First-principles data

Calculations on Cd3Br2Cl4 (space group P-1) with PET-MAD-S 1.6+D3(BJ) (machine-learned potential) yield an atomic volume of 26.2 Å^3/atom.

Calculations on a Bi atom occupying a Mg lattice site (BiMg) (site 1 of 2) in monoclinic Mg2GeSiN4 (space group No. 4) (1 out of 8) with HSE06@PBE yield a calculated largest Eg near the Fermi energy of 1.346 eV, a calculated HOMO-LUMO energy gap ΔEHL of 0.993 eV, a total spin magnetic moment of the cell of 1 μ_B and a maximum site-projected spin moment of 0.237 μ_B.